First-principles data

Calculations on a sheet of 1T-PtSe2 in P-3m1 (4 layers) with LDA (remark: doubtful) yield a N(E) within ~0.2 eV of EF of 0.207 states/eV per atom. Calculations on Li4H8O4Br3Cl in Pm with HSE06 yield a computed largest energy gap near the Fermi level of 6.015 eV and a computed E_LUMO − E_HOMO of 6.015 eV.